We ran ωB97X-D3(BJ) on the gas-phase formation of InClF2 and SiF(CH3)3 from InF3 and SiCl(CH3)3 via ligand exchange and found that its In-F distance (reacting bond in the first reactant) is 1.92 Å, its In-F Mayer bond order (reacting bond in the first reactant) is 0.91, its Hirshfeld charge on the In in the first reactant is 0.99 e, its Si-Cl distance (reacting bond in the second reactant) is 2.08 Å, its Si-Cl Mayer bond order (reacting bond in the second reactant) is 1.09 and its Hirshfeld charge on the Si in the second reactant is 0.39 e.
When the gas-phase silylation InF3 + SiH2Cl2 → In(SiHCl2)F2 + HF is calculated with ωB97X-D3(BJ), the In-F distance (reacting bond in the first reactant) is 1.92 Å, the In-F Mayer bond order (reacting bond in the first reactant) is 0.91, the Hirshfeld charge on the In in the first reactant is 0.99 e, the H-Si distance (reacting bond in the second reactant) is 1.47 Å and the H-Si Mayer bond order (reacting bond in the second reactant) is 0.94.